DFT results

ordered Hf₀.₅Ti₁.₅N in No. 99, +2.25% uniaxial strain along [001] by DFT-r2SCAN => average transverse strain -0.559 %
Ca2ScBiO6 in Fm-3m by RS-DDH => theoretical minimum direct band gap 4.627 eV
ordered In₀.₄Ga₀.₂Al₀.₄N in No. 119 by DFT-HSE06 => theoretical minimum direct band gap 2.091 eV
ZrMoWO8 in Cm, at 6 GPa by HSE12s => theoretical minimum direct band gap 4.749 eV
Ba2 Se2 Te1 in No. 139 by GLLB-SC => effective mass of electrons 0.39 m₀
TiTa5Ge3 in R3, +0.8% biaxial strain in the (0001) plane by DFT-r2SCAN => average volume per atom 18.1 Å³/atom
Ga6Al2Se5S3 in P3m1, at 4 GPa by GW (G0W0@r2SCAN) => theoretical band gap 1.61 eV
C1 Mo1 N1 Ta1 in No. 156 by DFT-r2SCAN => D(E) averaged from about 0.4 eV below to about 0.4 eV above EF 0.375 states/eV per atom
ordered Ga₀.₇₅Al₀.₂₅As₀.₆₂₅Sb₀.₃₇₅ in No. 160, on the lattice of Ga6Al2P5Sb3 by DFT-HSE06 => theoretical minimum direct band gap 0.567 eV
Np1 Sn3 in No. 221, +3% biaxial strain in the (001) plane by DFT-r2SCAN => magnetization M 0.00 μB/atom
Hf2 S10 Sn3 in No. 164 by DFT (LDA) (remark: doubtful: it includes the strain energy of another functional's geometry) => ΔEf -0.99 eV atom⁻¹
Pt3 S3 Se5 V1 in No. 156 by optB86b-vdW (remark: doubtful: it includes the strain energy of another functional's geometry) => ΔEf -0.46 eV atom⁻¹